Computed values

Task: estimate the DFT-r2SCAN result for an In atom (bonded to 5 O and 1 H; to 5 O without the defect; 2.00 Å from the defect) at an O vacancy holding one H (charge +1; as H on metal; the missing O was bonded to 4 In; nearest metals In at 2.2 Å, In at 2.3 Å, In at 2.5 Å, In at 2.7 Å and Zn at 2.9 Å) in a-InZnO (In:Zn = 5:1) (remark: not checked against measurements; a learned potential made the glass; without the cell's charged background, about 0.2 eV higher per unit of positive charge; with the core hole its sign may differ).
Answer: initial-state indium 1s core-electron binding energy minus its mean value in the film without defects 0.08 eV and initial-state In 1s core-level binding energy shift relative to the same atom in the defect-free structure -0.04 eV

Task: estimate the transition-state theory on rev-vdW-DF2//r2SCAN+rVV10 result for the reaction [C2H3O2]* + Ru(EtCp)(dmpd) → dmpd* + [C2H3O2]Ru(EtCp)* (Ru(EtCp)(dmpd) = (2,4-dimethylpentadienyl)(ethylcyclopentadienyl)ruthenium) at a full inhibitor layer of acetic acid (bound by AcOH → C2H3O2* + ½ H2; 5.6 per nm²) on TiN(100) (clean surface) (surface cell area 1.78 nm², p = 10 Pa) (remark: not checked against measurements; from a constrained structure, not a true saddle; its electronic state is in doubt; with estimated vibrations).
Answer: Arrhenius activation energy at 250 °C, relative to the adsorbed state 5.78 eV and log10 of the forward rate constant from the adsorbed state (s⁻¹) at 250 °C -42.2

Q: What does transition-state theory on optB88-vdW//r2SCAN+rVV10 give for Mo(CO)6 adsorbed on a full inhibitor layer of benzotriazole (bound by benzotriazole → C6H5N3*; 2.0 per nm²), less one molecule per cell, on clean Mo(110) (A = 1.54 nm² per cell) (remark: not checked against measurements; the adsorbed molecule has taken so much charge that it has all but reacted; with estimated vibrations)?
A: The Arrhenius activation energy for molecular desorption (250 °C) is 4.66 eV, the log10 of the rate constant for non-dissociative desorption in s⁻¹ at 150 °C is -34.9, the log10 of the rate constant for non-dissociative desorption in s⁻¹ at 250 °C is -24.3 and the log10 of the rate constant for non-dissociative desorption in s⁻¹ at 350 °C is -17.1.

Task: estimate the DFT-r2SCAN result for an O atom (bonded to 2 In and 1 Ga; 3.28 Å from the defect) at an O vacancy (charge +2; the missing O was bonded to 2 In and 1 Zn; nearest metals Zn at 2.4 Å, Zn at 2.8 Å, In at 2.9 Å, Ga at 3.9 Å and Zn at 4.0 Å) in low-density amorphous structure of InGaZnO4 at 4.75 grams per cubic centimetre (remark: not checked against measurements; a learned potential made the glass; includes a lasting rearrangement of the glass; without the cell's charged background, about 0.2 eV higher per unit of positive charge; with the core hole its sign may differ).
Answer: initial-state oxygen 1s core-electron binding energy minus its mean value in the film without defects 0.92 eV and initial-state O 1s core-level binding energy shift relative to the same atom in the defect-free structure 0.47 eV

Task: estimate the scalar-relativistic ωB97M-V result for an isolated pair of neutral Ne and Co atoms (lowest electronic state found, head-on collision, by centre-of-mass energy) (remark: not checked against measurements).
Answer: distance of closest approach r_0 at E = 1 eV 1.935 Å, distance of closest approach r_0 at E = 3 eV 1.593 Å, distance of closest approach r_0 at E = 10 eV 1.304 Å, distance of closest approach r_0 at E = 30 eV 1.075 Å, distance of closest approach r_0 at E = 100 eV 0.820 Å and distance of closest approach r_0 at E = 300 eV 0.594 Å

Task: estimate the DFT-r2SCAN result for As_N in wurtzite gallium nitride in P63mc (defect charge +1, spin magnetic moment 1 μ_B) (remark: rough, as its electronic state depends on the k-points; sensitive to a small gap between the defect's levels).
Answer: bond-stretching force constant k between As and its nearest Ga neighbor 10.9 eV/Å², bond-stretching force constant between arsenic and its 2nd closest gallium atom 11.6 eV/Å², spring constant for stretching between arsenic and the 3rd closest gallium atom 9.8 eV/Å² and As–Ga stretching force constant for the 4th nearest Ga atom 7.5 eV/Å²

Task: estimate the r2SCAN+rVV10 result for h-BN-like GaN with 8.33% Gd substitution on the cation sublattice, layers constrained to be planar (0 GPa, Ga44Gd4N48 quasirandom supercell, single configuration) (remark: not checked against measurements).
Answer: unit-cell parameter a 3.367 Å and lattice constant c 4.731 Å

Q: What does transition-state theory on r2SCAN+rVV10 give for the reaction Mo(cht)(CO)3 → C10H7MoO3* + H* (by C-H scission; Mo(cht)(CO)3 = tricarbonyl(cycloheptatriene)molybdenum) at a full inhibitor layer of acetylacetone (enol) (bound by Hacac → C5H7O2* + ½ H2; 2.7 per nm²), less one molecule per cell, on clean W(110) (surface cell area 1.48 nm², p = 10 Pa) (remark: not checked against measurements; assumes that the H is carried off; with estimated vibrations)?
A: The log10(r_net / s⁻¹) per site at 150 °C, competing reactions neglected is 4.2, the log10(r_net / s⁻¹) per site at 250 °C, competing reactions neglected is 4.1 and the log10(r_net / s⁻¹) per site at 350 °C, competing reactions neglected is 4.1.